Mo2N (No. 58) by HISS+SOC -> average DOS within approximately ±0.2 eV of the Fermi level 0.468 states/eV per atom
Cu2SiTeS2 (No. 9) by DFT-r2SCAN -> average distance from S to its 4 nearest neighbors 2.277 Å, average distance from Te to its 4 nearest neighbors 2.531 Å
Al4N2PSb (Pm) by DFT-PBEsol (remark: doubtful) -> bulk resistivity at room temperature 93 micro-ohm cm
KRb2Cu3As2 (No. 166) by DFT-PBEsol -> bulk modulus K 25 GPa
RuRhP (No. 216) by HSE12 -> average DOS within approximately ±0.2 eV of the Fermi level 0.570 states/eV per atom, average electron speed at the Fermi level 7.443 10⁵ m/s
WMoIrCo (Pmmm), +2.4% biaxial strain in the (001) plane by DFT-r2SCAN -> a-axis length 3.888 Å, unit-cell edge length b 3.897 Å, c 3.765 Å, crystallographic density Dx 15.46 g/cm^3, average distance from each atom to its closest neighbor 2.706 Å, d_min(Co–first shell) 2.706 Å
MgLuCu2 (No. 225) by DFT-HSE06 -> average volume per atom 18 Å3/atom
CsRb2Na3P2 (No. 166) by DFT-r2SCAN (remark: doubtful) -> hole effective mass mh* harmonically averaged over directions 1.449 mₑ